First-principles data

With RPA@r2SCAN, we obtain for MoPd4 (I4/m) a formation energy of -0.12 eV/atom. With r2SCAN meta-GGA, we obtain for Ti4SiC2N3 (R3m) a density of states within about 0.2 eV of the Fermi level of 0.364 states/eV per atom. Calculations on Hf2InP (P63/mmc) (-0.75% equibiaxial strain in (0001)) with r2SCAN meta-GGA yield a strain normal to the (0001) plane of 0.737 %. Calculations on SrCaY4O8 (F-43m) (-2.4% biaxial strain in (001), no Poisson relaxation) with r2SCAN meta-GGA (remark: doubtful) yield a hole mass (harmonic mean over directions) of 1.524 m_e. With B3LYP, we obtain for HfZr2S2Se4 (P3m1) a theoretical band gap of 1.40 eV. Calculations on BeCu2ZrS4 (Ama2) with HSE06 hybrid DFT yield a volume of 17.9 Å³/atom. Calculations on TaCu3Al2 (P63/mmc) with HSE06 hybrid DFT yield a volume of 13.8 Å³/atom. Calculations on Ca4Zr4O11 (Amm2) with r2SCAN meta-GGA yield a density of 4.377 g/cm³, a mean distance to the nearest neighbour of 2.145 Å, a lattice constant a of 8.159 Å, a lattice constant b of 8.080 Å, a lattice constant c of 8.071 Å and a mean distance from the Ca site to its first shell of neighbours of 2.632 Å. Calculations on C10H6N4O4 (Fmmm) (under 1.5 GPa) with HSE06+D3(BJ) yield a theoretical band gap of 2.97 eV. Calculations on Sr2CdH6 (I4/mmm) with TPSSh yield a theoretical smallest direct gap of 3.029 eV. Calculations on Hg2SnSiP4 (I-4) with HSE06 hybrid DFT yield a theoretical smallest direct gap of 1.245 eV and a hole mass (harmonic mean over directions) of 0.232 m_e. Calculations on SrTlO6Br (P312) with MACE-MPA-0 (machine-learned potential) yield an elastic constant C44 of 25.81 GPa, a Poisson's ratio (Hill average) of 0.325, a longitudinal speed of sound in a polycrystal of 4.516 km/s, a transverse speed of sound in a polycrystal of 2.298 km/s and an elastic Debye temperature of 306.7 K.